{"compound": "gaseous FeI2", "system": "name: iron diiodide", "method": "binary-encounter-Bethe (BEB) theory on Hartree-Fock orbitals with an ωB97M-V threshold", "remark": "not checked against measurements; its ionization threshold is unsure; Hartree-Fock's electronic state may differ from DFT's", "kiz (Maxwellian, Te = 2 eV) [m³/s]": 6.9e-16, "kiz (Maxwellian, Te = 3 eV) [m³/s]": 5.1e-15, "kiz (Maxwellian, Te = 5 eV) [m³/s]": 2.8e-14, "kiz (Maxwellian, Te = 10 eV) [m³/s]": 1.2e-13}
{"compound": "gaseous Y(SiH3)3", "system": "name: tris(silyl)yttrium", "method": "binary-encounter-Bethe (BEB) theory on Hartree-Fock orbitals with an ωB97M-V threshold", "remark": "not checked against measurements; Hartree-Fock's electronic state may differ from DFT's", "kiz (Maxwellian, Te = 2 eV) [m³/s]": 1.2e-15, "kiz (Maxwellian, Te = 3 eV) [m³/s]": 7.9e-15, "kiz (Maxwellian, Te = 5 eV) [m³/s]": 4.1e-14, "kiz (Maxwellian, Te = 10 eV) [m³/s]": 1.8e-13}
{"compound": "gaseous GaH2(OH)", "system": "name: dihydrido(hydroxo)gallium", "method": "binary-encounter-Bethe (BEB) theory on Hartree-Fock orbitals with an ωB97M-V threshold", "remark": "not checked against measurements", "kiz (Maxwellian, Te = 2 eV) [m³/s]": 8.3e-17, "kiz (Maxwellian, Te = 3 eV) [m³/s]": 8.2e-16, "kiz (Maxwellian, Te = 5 eV) [m³/s]": 6.1e-15, "kiz (Maxwellian, Te = 10 eV) [m³/s]": 3.4e-14}
{"compound": "gaseous AlMe(SMe)", "system": "name: (methanethiolato)(methyl)aluminium", "method": "binary-encounter-Bethe (BEB) theory on Hartree-Fock orbitals with an ωB97M-V threshold", "remark": "not checked against measurements", "kiz (Maxwellian, Te = 2 eV) [m³/s]": 9.7e-16, "kiz (Maxwellian, Te = 3 eV) [m³/s]": 5.4e-15, "kiz (Maxwellian, Te = 5 eV) [m³/s]": 2.7e-14, "kiz (Maxwellian, Te = 10 eV) [m³/s]": 1.1e-13}